## antipolar orthorhombic (Pbca) ZrO2 with Sr on 3.12% of the cation sites and compensating vacancies on 1.56% of the O sites, stress-free, one quasi-random Zr31SrO63 cell
r2SCAN+rVV10 results
remark: not checked against measurements
E − E_Pca2_1: -13.2 meV per formula unit

## tetragonal (P42/nmc) Hf0.5Zr0.5O2 co-doped with La on 6.25% and Si on 3.12% of the cation sites, with compensating vacancies on 1.56% of the O sites, fully relaxed, single Zr15Hf14La2SiO63 SQS
HSE06 on r2SCAN+rVV10 geometries results
remark: the same calculation in r2SCAN+rVV10 missed its lab check
E − E_Pca2_1: -16.8 meV per formula unit